| crystal | space group | theory | remark | highest optical phonon frequency at Γ [1/cm] |
|---|---|---|---|---|
| FeOCl-type ScOCl | - | HSE06 hybrid DFT | without LO-TO splitting | 586 |
| orthorhombic FeP4 | C2221 | r2SCAN meta-GGA | without LO-TO splitting | 523 |
| monoclinic HfZrSe3S3 | Pm | r²SCAN+rVV10 | without LO-TO splitting | 411 |
| triclinic IrI2Cl | P-1 | r²SCAN+rVV10 | without LO-TO splitting | 284 |